Simulation summary

crystal & symmetry & case & theory & remark & highest phonon wavenumber at q = 0 (without LO–TO splitting) [cm^-1] \\
\hline
rhombohedral AlZn$_{3}$ & R$\bar{3}$m & +3% biaxial strain in the (0001) plane, other dimensions held & PET-OMat-S (machine-learned potential) & without LO-TO splitting & 222 \\
trigonal GeO$_{6}$SnTi & P312 & - & rigid-ion Morse (force field) & without LO-TO splitting & 852 \\
tetragonal BiNbTi$_{2}$ & P4/mmm & - & HSE & without LO-TO splitting & 257 \\
monoclinic Ga$_{2}$HgS$_{2}$Se$_{2}$ & C2 & at 3 GPa & GGA-PBEsol & without LO-TO splitting & 359 \\
Li2GaScO4 & P2/m & - & HSE & without LO-TO splitting & 612 \\
AlB2-type ScB2 & P6/mmm & +3% uniaxial strain along [0001] & SevenNet-0 (machine-learned potential) & without LO-TO splitting & 602 \\
Ba2Te2SeS & P1 & - & PET-OMat-S (machine-learned potential) & without LO-TO splitting & 295 \\
rhombohedral ordered Sc$_{0.25}$In$_{0.25}$Al$_{0.5}$N & R$\bar{3}$m & - & PET-OMat-S+D3(BJ) (machine-learned potential) & without LO-TO splitting & 716 \\
trigonal Al$_{5}$AsInSb$_{5}$ & P3m1 & - & HSE & without LO-TO splitting & 363 \\
Ruddlesden-Popper Ba$_{2}$O$_{4}$Sn & - & +1.5% uniaxial strain along [100] & r²SCAN & without LO-TO splitting & 620 \\
tetragonal Hf$_{3}$O$_{8}$Sn & I$\bar{4}$2m & - & GGA-PBEsol & without LO-TO splitting & 701 \\
Zn5S3Te2 & C2 & -1.5% uniaxial strain along [010] & PET-OMat-S (machine-learned potential) & without LO-TO splitting & 291 \\
rhombohedral CuSr & R$\bar{3}$m & - & PET-MAD-S 1.6 (machine-learned potential) & without LO-TO splitting & 168 \\
trigonal AlAs$_{3}$Ga$_{2}$ & P3m1 & +1.2% biaxial strain in the (0001) plane & r²SCAN & without LO-TO splitting & 378 \\
cubic Mg$_{2}$Sr & Fd$\bar{3}$m & - & GGA-PBEsol & without LO-TO splitting & 249 \\
tetragonal AuCdNi$_{2}$ & P4/mmm & - & BEEF-vdW & without LO-TO splitting & 206 \\
TiTaNi & Fmmm & - & SevenNet-l3i5 (machine-learned potential) & without LO-TO splitting & 308 \\
NiAs-type NbS & - & +2% uniaxial strain along [1-100] & MACE-MPA-0 (machine-learned potential) & without LO-TO splitting & 379 \\
orthorhombic InLiSSe & I2$_{1}$2$_{1}$2$_{1}$ & +3% uniaxial strain along [100] & r²SCAN & without LO-TO splitting & 344 \\
MgHg4S4Se & R3m & -1.6% biaxial strain in the (0001) plane & r²SCAN & without LO-TO splitting & 364 \\
tetragonal ordered Cd$_{0.2}$Mg$_{0.8}$S$_{0.8}$Se$_{0.2}$ & I$\bar{4}$m2 & - & r2SCAN+D4 & without LO-TO splitting & 405 \\
tetragonal InMg$_{2}$Rh$_{4}$Zr & P4/mmm & - & PET-OMat-S (machine-learned potential) & without LO-TO splitting & 303 \\
orthorhombic In$_{3}$SbSe$_{2}$ & Immm & at 0.5 GPa & r²SCAN & without LO-TO splitting & 163 \\
rhombohedral BBr$_{2}$Ca$_{2}$O$_{3}$Rb & R32 & - & LDA & without LO-TO splitting & 1242 \\
In2Se5 & I4/m & - & GGA-PBEsol & without LO-TO splitting & 237 \\
Hg4S2SeTe & P3m1 & - & GGA-PBEsol & without LO-TO splitting & 267 \\
hexagonal Mo$_{3}$N$_{4}$V & P$\bar{6}$m2 & - & GGA-PBEsol & without LO-TO splitting & 651 \\
trigonal I$_{6}$MgRbSb & P312 & - & GGA-PBEsol & without LO-TO splitting & 218 \\
tetragonal Ir$_{2}$LaZn$_{2}$ & I4/mmm & - & MACE-MPA-0 (machine-learned potential) & without LO-TO splitting & 219 \\
monoclinic GeO$_{4}$Ti & Cc & - & HSE12 & without LO-TO splitting & 1065 \\
tetragonal AlP & P4$_{2}$/mnm & - & r²SCAN & without LO-TO splitting & 467 \\
triclinic Ga$_{2}$MgSeTe$_{3}$ & P1 & - & SevenNet-l3i5 (machine-learned potential) & without LO-TO splitting & 245 \\